{"formula": "MgO", "case": "Tc dopant on a Mg site, charge 0, spin 1/2, about D4h symmetry", "xc": "r2SCAN on HSE06 geometries", "net spin magnetization summed over all Mg sites [electrons]": 0.01, "net spin magnetization summed over all O sites [electrons]": 0.17, "net spin magnetization summed over all Tc sites [electrons]": 0.82}
{"formula": "Si", "case": "Mg in an interstitial position, q = +1, S = 1/2, approximately Td symmetry", "xc": "DD-PBE0 on HSE06 geometries", "remark": "probably depends on the cell's size; sensitive to the k-mesh", "net spin magnetization summed over all Mg sites [electrons]": 0.09, "net spin magnetization summed over all Si sites [electrons]": 0.91}